First-principles data

1. Mg₂RhBi₂ [I4₁/amd]: r2SCAN+rVV10 states at the Fermi level per eV per atom of its element (Rh 4d) 0.52, states at the Fermi level per eV per atom of its element (Bi 6s) 0.034, states at the Fermi level per eV per atom of its element (Bi 6p) 0.52
2. La₂NiGe₃ [Fmmm]: r2SCAN meta-GGA states at the Fermi level per eV per atom of its element (La 5d) 0.82, states at the Fermi level per eV per atom of its element (La 4f) 0.069, states at the Fermi level per eV per atom of its element (Ni 3d) 0.58, states at the Fermi level per eV per atom of its element (Ge 4s) 0.008, states at the Fermi level per eV per atom of its element (Ge 4p) 0.20
3. Ca2Au3GaGe4 [P-4m2]: r2SCAN meta-GGA states at the Fermi level per eV per atom of its element (Ca 3d) 0.14, states at the Fermi level per eV per atom of its element (Au 5d) 0.085, states at the Fermi level per eV per atom of its element (Ga 4s) 0.063, states at the Fermi level per eV per atom of its element (Ga 4p) 0.071, states at the Fermi level per eV per atom of its element (Ge 4s) 0.049, states at the Fermi level per eV per atom of its element (Ge 4p) 0.28
4. LaPtAs [P6₃/mmc]: r2SCAN meta-GGA states at the Fermi level per eV per atom of its element (La 5d) 0.34, states at the Fermi level per eV per atom of its element (La 4f) 0.033, states at the Fermi level per eV per atom of its element (Pt 5d) 0.060, states at the Fermi level per eV per atom of its element (As 4s) 0.001, states at the Fermi level per eV per atom of its element (As 4p) 0.081
5. GdSi2 [I41/amd]: r2SCAN meta-GGA states at the Fermi level per eV per atom of its element (Gd 5d) 0.46, states at the Fermi level per eV per atom of its element (Gd 4f) 0.11, states at the Fermi level per eV per atom of its element (Si 3p) 0.23
6. HfPd9Ag2 [P4/mmm]: r2SCAN meta-GGA states at the Fermi level per eV per atom of its element (Hf 5d) 0.32, states at the Fermi level per eV per atom of its element (Pd 4d) 0.82, states at the Fermi level per eV per atom of its element (Ag 4d) 0.074
7. FeCl3F4 [P-1]: r2SCAN+U+rVV10 states at the Fermi level per eV per atom of its element (Fe 3d) 0.070, states at the Fermi level per eV per atom of its element (Cl 3p) 0.55, states at the Fermi level per eV per atom of its element (F 2p) 0.096
8. TaNb12Sb3 [Pmmm]: r2SCAN meta-GGA states at the Fermi level per eV per atom of its element (Ta 5d) 0.36, states at the Fermi level per eV per atom of its element (Nb 4d) 0.59, states at the Fermi level per eV per atom of its element (Sb 5s) 0.015, states at the Fermi level per eV per atom of its element (Sb 5p) 0.062
9. TaMn2Ga5 [I4/mmm]: r2SCAN meta-GGA states at the Fermi level per eV per atom of its element (Ta 5d) 0.69, states at the Fermi level per eV per atom of its element (Mn 3d) 0.61, states at the Fermi level per eV per atom of its element (Ga 4s) 0.057, states at the Fermi level per eV per atom of its element (Ga 4p) 0.16
10. La5Cu2Ag5 [C2/m]: r2SCAN meta-GGA states at the Fermi level per eV per atom of its element (La 5d) 1.21, states at the Fermi level per eV per atom of its element (La 4f) 0.12, states at the Fermi level per eV per atom of its element (Cu 3d) 0.054, states at the Fermi level per eV per atom of its element (Ag 4d) 0.049
11. Rb₃ThPu₂Se₆ [C2/m]: r2SCAN+rVV10 states at the Fermi level per eV per atom of its element (Th 6d) 0.37, states at the Fermi level per eV per atom of its element (Th 5f) 0.12, states at the Fermi level per eV per atom of its element (Pu 6d) 0.17, states at the Fermi level per eV per atom of its element (Pu 5f) 3.84, states at the Fermi level per eV per atom of its element (Se 4p) 0.034
12. La₂Zn₅Si [Cmcm]: r2SCAN meta-GGA states at the Fermi level per eV per atom of its element (La 5d) 0.90, states at the Fermi level per eV per atom of its element (La 4f) 0.11, states at the Fermi level per eV per atom of its element (Zn 3d) 0.009, states at the Fermi level per eV per atom of its element (Si 3p) 0.24
13. Y₃AuGa₃Ge₂ [P-62m]: r2SCAN meta-GGA states at the Fermi level per eV per atom of its element (Y 4d) 0.67, states at the Fermi level per eV per atom of its element (Au 5d) 0.21, states at the Fermi level per eV per atom of its element (Ga 4s) 0.11, states at the Fermi level per eV per atom of its element (Ga 4p) 0.28, states at the Fermi level per eV per atom of its element (Ge 4s) 0.041, states at the Fermi level per eV per atom of its element (Ge 4p) 0.28
14. La₂NiPt₄Ga₃ [P-4m2]: r2SCAN meta-GGA states at the Fermi level per eV per atom of its element (La 5d) 0.56, states at the Fermi level per eV per atom of its element (La 4f) 0.089, states at the Fermi level per eV per atom of its element (Ni 3d) 0.97, states at the Fermi level per eV per atom of its element (Pt 5d) 0.24, states at the Fermi level per eV per atom of its element (Ga 4s) 0.075, states at the Fermi level per eV per atom of its element (Ga 4p) 0.39
15. ordered Mg₁.₅Zn₂.₅Ag [P-1]: r2SCAN meta-GGA states at the Fermi level per eV per atom of its element (Ag 4d) 0.025, states at the Fermi level per eV per atom of its element (Zn 3d) 0.004
16. Ba₃Ag₂Sn₃ [Cmcm]: r2SCAN meta-GGA states at the Fermi level per eV per atom of its element (Ba 5d) 0.56, states at the Fermi level per eV per atom of its element (Ag 4d) 0.075, states at the Fermi level per eV per atom of its element (Sn 5s) 0.014, states at the Fermi level per eV per atom of its element (Sn 5p) 1.04
17. Li₂CePaSe₄ [P2/m]: r2SCAN meta-GGA states at the Fermi level per eV per atom of its element (Ce 5d) 0.17, states at the Fermi level per eV per atom of its element (Ce 4f) 0.29, states at the Fermi level per eV per atom of its element (Pa 6d) 0.36, states at the Fermi level per eV per atom of its element (Pa 5f) 1.09, states at the Fermi level per eV per atom of its element (Se 4p) 0.027
18. LiVTe2 [C2/m]: r2SCAN meta-GGA states at the Fermi level per eV per atom of its element (V 3d) 0.56, states at the Fermi level per eV per atom of its element (Te 5s) 0.002, states at the Fermi level per eV per atom of its element (Te 5p) 0.32
19. VW4Ir5 [P4/mmm]: r2SCAN meta-GGA states at the Fermi level per eV per atom of its element (V 3d) 1.07, states at the Fermi level per eV per atom of its element (W 5d) 0.48, states at the Fermi level per eV per atom of its element (Ir 5d) 0.28
20. BaIrO₃ [C2/c]: r2SCAN meta-GGA states at the Fermi level per eV per atom of its element (Ba 5d) 0.050, states at the Fermi level per eV per atom of its element (Ir 5d) 1.15, states at the Fermi level per eV per atom of its element (O 2p) 0.24
21. Ce₃Tl [Pm-3m]: r2SCAN meta-GGA states at the Fermi level per eV per atom of its element (Ce 5d) 0.58, states at the Fermi level per eV per atom of its element (Ce 4f) 1.84, states at the Fermi level per eV per atom of its element (Tl 6s) 0.006, states at the Fermi level per eV per atom of its element (Tl 6p) 0.18
22. LaAu₂Al₄Si [P4/nmm]: r2SCAN meta-GGA states at the Fermi level per eV per atom of its element (La 5d) 0.28, states at the Fermi level per eV per atom of its element (La 4f) 0.12, states at the Fermi level per eV per atom of its element (Au 5d) 0.032, states at the Fermi level per eV per atom of its element (Al 3p) 0.16, states at the Fermi level per eV per atom of its element (Si 3p) 0.20
23. Y₂Pd₃Ag₄ [C2/m]: r2SCAN meta-GGA states at the Fermi level per eV per atom of its element (Y 4d) 0.73, states at the Fermi level per eV per atom of its element (Pd 4d) 0.16, states at the Fermi level per eV per atom of its element (Ag 4d) 0.043
24. HfTi₈ [I4/mmm]: r2SCAN meta-GGA states at the Fermi level per eV per atom of its element (Hf 5d) 1.11, states at the Fermi level per eV per atom of its element (Ti 3d) 1.35